orthorhombic ordered Zr0.5Ti0.5Si2 (F222), W at the Ti position, with 16.7% tungsten / PBEsol / density of states within about 0.4 eV of the Fermi energy 0.318 states/eV per atom
AlB2-type hafnium diboride (P6/mmm), neutral H interstitial defect, Hf-rich limit, 24-atom supercell / r²SCAN / E_form 1.87 eV
rhombohedral Bi (R-3m), (10-11) surface, 11.1 Å film / PBEsol (remark: doubtful) / E_vac − EF 4.34 eV; vs experiment: Bi (R-3m): work function = 4.4 eV (average of many determinations)
orthorhombic Li2AgF5 (Cmcm) / PBE+D3(BJ) (remark: doubtful: it relaxed to a cell whose proportions differ from the given one's by over 8%) / enthalpy of formation -2.12 eV/atom